DFT results

Ag<sub>2</sub>ZnSiTe<sub>4</sub> (space group #82) was studied in DFT (r2SCAN), where its hole effective mass (harmonic mean over directions) equals 0.240 mₑ and its highest zone-center phonon frequency of the computed cell equals 333.5 1/cm.

Within DFT (r2SCAN), Cd5HgSTe5 (space group P3m1) is found to have a hole effective mass (harmonic mean over directions) of 0.190 mₑ.